Computed values

r2SCAN ΔSCF on r2SCAN+rVV10 geometries run on hydroxylated monoclinic HfO2(001), with 7.6 bridging OH per nm², C atom (in C11H24HfN3; bonded to 3 H and N; C-N 1.47 Å; one of 2 alike) of reacted HfCp(NMe2)3 (turned into C11H24HfN3 (with H from the slab, on Hf and O)), coverage 0.95 per nm² (remark: not checked against measurements; other products may be lower) finished: carbon 1s binding energy relative to that of C bonded to 3 H and one N in cyclopentadienyl tris(dimethylamino)hafnium vapour = -0.38 eV, initial-state C 1s binding-energy shift vs. C bound to 3 H and N in gas-phase CpHf(NMe2)3 = 0.74 eV, final-state contribution to the C 1s core-level shift relative to C bonded to 3 H and N in gas-phase HfCp(NMe2)3 = -1.12 eV